First-principles data

Q: What does DFT-r2SCAN give for Mn interstitial at the 90° Shockley partial dislocation in silicon [Fd-3m] (Burgers vector 1/6⟨112⟩, line along ⟨110⟩, glide plane (111), core structure: glide set, with the single-period reconstruction, one defect per 15.4 Å of line) (remark: this method missed its lab check; the clean core has a lower form, which was corrected for)?
A: The defect–dislocation binding energy for q = +1, positive for attraction is 0.45 eV and the defect–dislocation binding energy for q = 0, positive for attraction is 0.60 eV.

Task: estimate the HSE06 on r2SCAN geometries result for Na interstitial at a threading edge dislocation in silicon carbide [P6$_3$mc] (polytype 4H, 1/3⟨11-20⟩(1-100) slip system, ξ = [0001], minimum-energy core among those found, linear defect density of 1 per 10.1 Å) (remark: the same calculation in r2SCAN missed its lab check in Si; the clean core has a lower form, which was corrected for; may not be converged with the cell's size; a better reconstructed core would probably bind less).
Answer: defect–dislocation binding energy at E$_F$ = E$_V$ + 0.97 eV, positive for attraction 5.32 eV and defect–dislocation binding energy at E$_F$ = E$_V$ + 1.89 eV, positive for attraction 6.38 eV

Task: estimate the HSE06 on r2SCAN geometries result for Ge on Ga's site at the Ga core of the perfect 60° dislocation in GaAs [F-43m] (Burgers vector 1/2⟨110⟩, line along ⟨110⟩, glide plane (111), core structure: glide set, with a 5/7 ring and a single period, one defect per 16.0 Å of line) (remark: the same calculation in r2SCAN missed its lab check in Si; includes the potential of a charged line, which depends on the cell).
Answer: defect–dislocation binding energy at midgap E$_F$, q = -1 at the core and q = +1 in the bulk, positive for attraction 0.63 eV and defect–dislocation binding energy for q = +1, positive for attraction 0.28 eV